{"formula": "IrCdTlH6", "sg": "P312", "case": "193Ir Mössbauer spectrum", "xc": "DFT (r2SCAN)", "quadrupole splitting (QS) at the Ir site [mm/s]": -0.31, "EFG Vzz (Ir) [×10²¹ V/m²]": -2.02, "Ir quadrupolar asymmetry parameter ηQ": 0.00}
{"formula": "Mg2IrGe (magnesium iridium germanide)", "sg": "#194", "case": "193Ir nuclear gamma resonance (NGR) spectrum", "xc": "DFT (r2SCAN)", "quadrupole splitting (QS) at the Ir site [mm/s]": -1.09, "EFG Vzz (Ir) [×10²¹ V/m²]": -7.08, "Ir quadrupolar asymmetry parameter ηQ": 0.00}
{"formula": "SrMgIrGe2", "sg": "I-4m2", "case": "193Ir Mössbauer spectrum", "xc": "DFT (r2SCAN)", "quadrupole splitting (QS) at the Ir site [mm/s]": -0.33, "EFG Vzz (Ir) [×10²¹ V/m²]": -2.14, "Ir quadrupolar asymmetry parameter ηQ": 0.00}
{"formula": "intermetallic Sc2AuZn", "sg": "#59", "case": "197Au nuclear gamma resonance (NGR) spectrum", "xc": "DFT (r2SCAN)", "quadrupole splitting (QS) at the Au site [mm/s]": 1.11, "EFG Vzz (Au) [×10²¹ V/m²]": 10.1, "Au quadrupolar asymmetry parameter ηQ": 0.46}